Within DFT-PBEsol, BaCa2F6 (Immm) (constrained to the BaPb2F6 lattice) is found to have a calculated lowest direct band-gap energy E_dir of 6.188 eV.